Task: estimate the transition-state theory on r²SCAN+rVV10 result for trimethylaluminium adsorbed on a full inhibitor layer of bis(dimethylamino)dimethylsilane (bound by SiMe2(NMe2)2 + H* → SiC4H12N* + C2H7N; 2.1 per nm²), less one molecule per cell, on a-SiO2 with a surface OH coverage of 4.1 per nm² (1.45 nm² cell) (remark: not checked against measurements; one patch of a glass that a learned potential made; the reference layer relaxed to a lower form; the slab has a lower form; with estimated vibrations).
Answer: Arrhenius desorption activation energy of the intact molecule at 250 °C 1.14 eV, log10 of the frequency factor for molecular desorption in s⁻¹ at 250 °C 17.7, log10 of the rate coefficient for molecular desorption in s⁻¹ at 150 °C 4.1, log10 of the rate coefficient for molecular desorption in s⁻¹ at 250 °C 6.7 and log10 of the rate coefficient for molecular desorption in s⁻¹ at 350 °C 8.5

Q: What does ωB97M-V//PBE0-D3(BJ) give for the gas-phase reaction Sc(iBu)3 → ScH(iBu)2 + Me2C=CH2 (remark: not checked against measurements)?
A: The 298 K reaction enthalpy is 103.0 kJ mol⁻¹, the Gibbs free energy of reaction at 298 K and 1 bar is 53 kJ mol⁻¹, the Gibbs free energy of reaction at 500 K and 1 bar is 15 kJ mol⁻¹ and the Gibbs free energy of reaction at 700 K and 1 bar is -22 kJ mol⁻¹.

Q: What does HSE06 on r²SCAN geometries give for an O atom (bonded to 2 In and 2 Zn; 3.65 Å from the defect) at an O vacancy (charge 0; the missing O was bonded to 3 In and 1 Zn; nearest metals In at 1.8 Å, Zn at 1.8 Å, In at 2.2 Å, In at 2.9 Å and Zn at 3.7 Å) in a-In–Ga–Zn–O with cation ratio In:Ga:Zn = 1:1:2 (remark: such values missed their lab check; a learned potential made the glass)?
A: The oxygen-17 quadrupolar coupling C_Q is -3.12 MHz.

Q: What does PBEsol on r²SCAN+rVV10 geometries give for wurtzite GaN with Hf replacing Ga at the 180° domain wall on (10-10) (the zigzag inversion boundary IDB*, charge +1, one defect per 99 Å² of wall, wall moving held flat) (remark: not checked against measurements)?
A: The domain-wall motion barrier without the defect, for the same wall area is 3.305 eV.

Task: estimate the rev-vdW-DF2 result for the band of the bend of OH bonded to two Al (the 5th highest in wavenumber of 6 such; one mode per cell) on OH-terminated amorphous Al2O3 (7.2 OH nm⁻²) (1.1 nm² cell) (remark: not checked against measurements; one small patch, and a learned potential made the glass).
Answer: per-cell infrared absorption intensity for light polarized normal to the surface 0.1 km/mol

Q: What does r²SCAN+rVV10 give for a shorted capacitor of tetragonal (P4mm) BaTiO3 (001) between RuO2-ended SrRuO3(001) electrodes (9 cation planes thick, ending in BaO, cubic perovskite SrRuO3 strained to fit the film, abrupt single-domain model, polarity named as it started, planes counted from the interface that the polarization points away from) (remark: not checked against measurements; the film lost most of its polarization as it relaxed)?
A: The layer-resolved out-of-plane cation–anion polar shift (cation layer 1) is -0.03 Å, the layer-resolved out-of-plane cation–anion polar shift (cation layer 2) is 0.01 Å, the layer-resolved out-of-plane cation–anion polar shift (cation layer 3) is 0.01 Å, the layer-resolved out-of-plane cation–anion polar shift (cation layer 4) is 0.01 Å, the layer-resolved out-of-plane cation–anion polar shift (cation layer 5) is 0.01 Å and the layer-resolved out-of-plane cation–anion polar shift (cation layer 6) is 0.01 Å.

Q: What does r²SCAN+SOC + Boltzmann transport with a constant relaxation time give for orthorhombic Nb3B4 in Immm (r2SCAN structure, axes a < b < c) (remark: the same calculation in r2SCAN missed its lab check on Hall coefficients for a constant mean free path)?
A: The normal Hall coefficient at 295 K (low field along a, negative for n-type conduction) is -3.22 ×10⁻¹⁰ m³/C, the ordinary low-field Hall coefficient R_H for B ∥ b at 295 K (negative for electrons) is -0.310 ×10⁻¹⁰ m³/C, the weak-field ordinary Hall constant at 295 K for a c-axis field (positive if hole-like) is -1.33 ×10⁻¹⁰ m³/C and the low-field ordinary Hall constant at 295 K, averaged over field directions (positive if hole-like) is -1.62 ×10⁻¹⁰ m³/C.

Q: What does r²SCAN+rVV10//rev-vdW-DF2 give for the reaction Mo(CH2CHCH2)Cp(CO)2* → MoCp(CO)2* + CH2CHCH2* on Mo(111) (remark: this method puts whole depositions too far uphill)?
A: The surface reaction energy ΔE, each adsorbate in its own cell is -1.67 eV.

Q: What does DLPNO-CCSD(T)/CBS//B3LYP-D4 plus ωB97M-V/SMD solvation give for the aqueous cleavage of the Si-N bond of SiCl(OH)2-NHSiH3 (a cluster model of nitride with leftover Cl) by acid hydrolysis with H3O⁺ (3 further explicit waters, etchant at 1 mol/L, associative path) (remark: this method missed its lab check; ωB97M-V's Si-N barriers are far below those from measured etch rates)?
A: The overall free-energy barrier ΔG‡ (25 °C, largest climb from the reactants or any earlier minimum) is 56.3 kJ mol⁻¹ and the log10 of the Eyring rate constant per bond (s⁻¹) at 25 °C and 1 M etchant is 2.9.

Q: What does r²SCAN+rVV10//rev-vdW-DF2 give for Ir(C2H4) adsorbed on Ir(111) precovered with 3.9 I per nm² (1.03 nm² cell) (remark: the same calculation in rev-vdW-DF2 missed its lab check on clean surfaces)?
A: The formation energy relative to Ir(s), CH4(g) and H2(g) is 2.31 eV and the E_ads − E_ads(clean surface), positive if weaker is 0.11 eV.

Task: estimate the PBE0-D3(BJ)/SMD//B3LYP-D4 result for the reaction H3PO4 + Si(OH)2(CH2Cl)(OSiH3) → Si(OH)2(CH2Cl)(OP(O)(OH)2) + SiH3(OH) in aqueous solution (undissociated molecules at 1 mol/L in pure water, no explicit solvent) (remark: checked against only a few measurements).
Answer: ΔG_rxn at 25 °C 11.3 kJ mol⁻¹

Task: estimate the rev-vdW-DF2 result for the surface step CH2C* + O* → CHC* + OH* on the (111) face of platinum (remark: this method missed its lab check).
Answer: ΔE‡ from the separately adsorbed reactants 1.47 eV